First-principles data

BaMnZnP2 (I-4m2) was studied in r²SCAN linear response, mean field, where its molecular-field Néel point from a linear-response calculation equals 745 K. Within r²SCAN linear response, mean field, CsTiCl4 (Cmcm) is found to have a molecular-field Néel point from a linear-response calculation of 101 K. Within r²SCAN linear response, mean field, TcTiSr₃O₇ (I4mm) is found to have a molecular-field Néel point from a linear-response calculation of 1167 K. Within r²SCAN linear response, mean field, Mn₂BaO₃ (Immm) (transition: Néel) is found to have a molecular-field Néel point from a linear-response calculation of 433 K. In experiments on CoO (Fm-3m), the Curie-Weiss temperature is -330 K (fcc magnetic ion lattice). zinc-blende CoO (transition: Néel) was studied in r²SCAN+U linear response, where its molecular-field Néel point from a linear-response calculation equals 147 K, its θCW (linear response) equals -480 K and its spin-wave speed c from linear-response exchange parameters equals 14.9 km/s. Within r²SCAN linear response, mean field, Fe₂CuLiTe₄ (I4̄2m) is found to have a molecular-field Néel point from a linear-response calculation of 994 K. OsLiBrF₅ (P4/n) (transition: Néel) was studied in r²SCAN linear response, mean field, where its molecular-field Néel point from a linear-response calculation equals 77 K. Within r²SCAN linear response, mean field, MgCoH3 (Pnma) (transition: Néel) is found to have a molecular-field Néel point from a linear-response calculation of 1307 K. FeCsO₂ (I4̄2d) was studied in r²SCAN linear response, where its molecular-field Néel point from a linear-response calculation equals 1626 K. CoRbCl₃ (P4/mmm) was studied in r²SCAN linear response, mean field, where its molecular-field Néel point from a linear-response calculation equals 473 K. Fe₂O₅P (C2/c) (transition: Néel) was studied in PBE+U linear response, mean field, where its molecular-field Néel point from a linear-response calculation equals 456 K. MnRbP (P4/nmm) was studied in r²SCAN linear response, mean field, where its molecular-field Néel point from a linear-response calculation equals 1179 K. Within r²SCAN linear response, mean field, NiFeO₅P (C2/c) (transition: Néel) is found to have a molecular-field Néel point from a linear-response calculation of 495 K. Within r²SCAN linear response, AgAs₂O₆ (C2/m) (transition: Néel) is found to have a molecular-field Néel point from a linear-response calculation of 133 K, a θCW (linear response) of -93 K, a linear-response magnon bandwidth W of 96 meV and a spin-wave speed c from linear-response exchange parameters of 63.1 km/s. Within r²SCAN linear response, mean field, Ti₂CsICl₄ (C2/m) is found to have a molecular-field Néel point from a linear-response calculation of 370 K. Within r²SCAN linear response, mean field, BaOs2O6 (Amm2) is found to have a molecular-field Néel point from a linear-response calculation of 1273 K.